DFT results

- BaPbSn2O6 in Amm2: PBE formation energy -1.71 eV/atom